DFT results

Pt9LiAg2 intermetallic (space group P-3m1), -0.8% equibiaxial strain in (0001) | GGA-PBEsol | atomic volume: 14.8 Å3/atom
Al7As3Bi2P2 (space group R3m) | AM05 (remark: doubtful: it includes the strain energy of another functional's geometry) | formation energy: -0.22 eV per atom
SeSn2Te, nanosheet, ε_biax = +2% in plane | r²SCAN | average electron effective mass: 0.20 mₑ
TiMn4Al intermetallic (space group F-43m), -1.5% equibiaxial strain in (111) | GGA-PBEsol | optical reflectance for 589 nm light: 64.70 % | n(589 nm): 3.196 | Im(ñ) at 589 nm: 4.314 | n(193 nm): 0.918 | Im(ñ) at 193 nm: 2.025